Computed values

Calculations on a 2D slab of CuGeO₃ (C2/m) (1 ML) with LDA (remark: not the ground state) yield an electron affinity (EA) of 6.1 eV.
With PBEsol, we obtain for a Hf dopant on a Ta site (Hf_Ta) in Mo₂Ta₂W₃ (C2/m) (1 out of 8) a substitution energy of 0.6 eV.
Calculations on a Sb dopant on a Si site (Sb_Si) in IrLaNSi (P4/nmm) (1 out of 8) with r2SCAN yield a mean density of states in a window of roughly ±0.4 eV centred on E_F of 0.288 states/eV per atom.
With PBEsol, we obtain for PtSbSe (Pmn2₁) a mean density of states in a window of roughly ±0.2 eV centred on E_F of 0.500 states/eV per atom.